{"formula": "β-brass (CuZn)", "sg": "Pm-3m, no. 221", "case": "at p = 12 GPa", "xc": "r2SCAN", "remark": "doubtful", "mean density of states in a window of roughly ±0.2 eV centred on EF [states/eV per atom]": 0.226}
{"formula": "RhCuAl2", "sg": "P4/mmm", "xc": "PBE", "mean density of states in a window of roughly ±0.2 eV centred on EF [states/eV per atom]": 0.315, "mean carrier speed at the Fermi energy [10⁵ m/s]": 6.850}
{"formula": "NiWMoAl", "sg": "F-43m, no. 216", "xc": "PBEsol", "mean density of states in a window of roughly ±0.2 eV centred on EF [states/eV per atom]": 0.843, "mean carrier speed at the Fermi energy [10⁵ m/s]": 3.063, "G_Hill [GPa]": 50.47, "E_Hill [GPa]": 140.8, "elastic stiffness coefficient c11 [GPa]": 256.1, "elastic stiffness coefficient c12 [GPa]": 206.0}
{"formula": "Ta3WC2", "sg": "P3m1, no. 156", "xc": "PBEsol", "mean density of states in a window of roughly ±0.2 eV centred on EF [states/eV per atom]": 0.298, "G_Hill [GPa]": 155.1, "E_Hill [GPa]": 394.1, "elastic stiffness coefficient c11 [GPa]": 511.7, "elastic stiffness coefficient c12 [GPa]": 168.4, "elastic stiffness coefficient c13 [GPa]": 171.3}
{"formula": "rock-salt TiN", "sg": "Fm-3m", "xc": "RPBE", "mean density of states in a window of roughly ±0.2 eV centred on EF [states/eV per atom]": 0.444, "mean carrier speed at the Fermi energy [10⁵ m/s]": 6.750, "unscreened plasma energy averaged over polarisation directions [eV]": 7.488, "bulk resistivity × MFP, directional mean [10⁻¹⁶ Ω m²]": 6.143, "observed": "plasma energy 7 eV"}
{"formula": "LaLiSi", "sg": "P63/mmc", "xc": "PBEsol", "remark": "doubtful", "mean density of states in a window of roughly ±0.2 eV centred on EF [states/eV per atom]": 0.252}
{"formula": "Ni3C", "sg": "P6322", "case": "on the lattice of Ni3N", "xc": "PBEsol", "mean density of states in a window of roughly ±0.2 eV centred on EF [states/eV per atom]": 0.647}
{"formula": "beta′-TiNi2Al", "xc": "LDA", "mean density of states in a window of roughly ±0.2 eV centred on EF [states/eV per atom]": 0.856, "mean carrier speed at the Fermi energy [10⁵ m/s]": 3.085}
{"formula": "AlB2-type YB2", "sg": "P6/mmm, no. 191", "case": "+1.5% equibiaxial strain in (10-10)", "xc": "WC", "mean density of states in a window of roughly ±0.2 eV centred on EF [states/eV per atom]": 0.339, "mean carrier speed at the Fermi energy [10⁵ m/s]": 5.965, "energy difference ΔE with respect to the unstrained lattice [meV/atom]": 6.679, "mean in-plane stress (negative in compression) [GPa]": 5.989}
{"formula": "CaF2-type NiSi2", "case": "at p = 20 GPa", "xc": "PBE", "mean density of states in a window of roughly ±0.2 eV centred on EF [states/eV per atom]": 0.284, "mean carrier speed at the Fermi energy [10⁵ m/s]": 6.117}
{"formula": "ScAg2", "sg": "I4/mmm", "xc": "r2SCAN", "mean density of states in a window of roughly ±0.2 eV centred on EF [states/eV per atom]": 0.357, "mean carrier speed at the Fermi energy [10⁵ m/s]": 5.629}
{"formula": "CoNiSi2", "sg": "P4/mmm, no. 123", "xc": "LDA", "mean density of states in a window of roughly ±0.2 eV centred on EF [states/eV per atom]": 0.506, "mean carrier speed at the Fermi energy [10⁵ m/s]": 4.225}